Crystal	Space group	Functional	Net magnetic moment [μB/atom]
indium bismuth antimonide In2BiSb	P2/m	r2SCAN+rVV10	0.0